GeSi2N4 [Pm], Si-site Ce (site 1 of 4), substituted fraction x = 1/8 by DFT (PBEsol) (remark: doubtful) -> substitution energy 3.11 eV
HfPtSe4 [P-3m1], Se-site P (next to 3 Pt), substituted fraction x = 1/16 by r2SCAN+rVV10 (remark: doubtful: it includes the strain energy of another functional's geometry) -> substitution energy 0.91 eV